Calculated properties

At the r2SCAN level, ordered InP0.25As0.25Sb0.5 in Ama2, orthorhombic shows a formation energy of -0.27 eV/atom.
At the rev-vdW-DF2 level, TaW3Se8 in P-6m2 (+1.6% biaxial strain in the (0001) plane, other dimensions held) shows a density of states within about 0.4 eV of the Fermi level of 0.217 states/eV per atom, an energy relative to the unstrained cell of 7.029 meV/atom and a mean in-plane stress, positive in tension of 3.366 GPa.
At the PBEsol level, SnSi7C3Ge5 in R3m, rhombohedral shows a formation energy of 0.33 eV/atom.
At the PBEsol level, Cs2AgRhCl6 in Fm-3m, cubic (cell parameters taken from Rb2AgRhCl6) shows a hole mass (harmonic mean over directions) of 2.674 m_e.